Calculated properties

compound  symmetry  method  E$_{g}$^dir − E$_{g}$ (DD-r2SCANH) [eV]
Zn2VN3  Cmc21  DD-r2SCANH with spin-orbit coupling  0.17
ScInS2  R-3m  DD-r2SCANH with spin-orbit coupling  1.12